DFT results

We ran r²SCAN+D3(BJ) on a neutral Ga-on-Se antisite defect (site 2 of 3) in In4Ga2Te3Se3 (P3m1) (simulation box of 36 atoms) and found that its net spin moment of the cell is 1 μB and its largest spin moment on one atom is 0.180 μB.
When Sb substituting for Se (next to 3 Mg and 1 Zn) in Mg2CdZn2Se5 (Imm2) (Sb doping level: 5%) is calculated with PBEsol, the net spin moment of the cell is 1 μB and the largest spin moment on one atom is 0.258 μB.
When Ni substituting for Al (site 2 of 3) in Al4CO4 (Cmc21) (1 of 24 replaced) is calculated with PBEsol, the net spin moment of the cell is 3 μB and the largest spin moment on one atom is 1.705 μB.
We ran LDA on Sc substituting for Mo in wolframite-type MgMoO4 (P2/c) (1 of 4 replaced) and found that its net spin moment of the cell is 3 μB and its largest spin moment on one atom is 0.693 μB.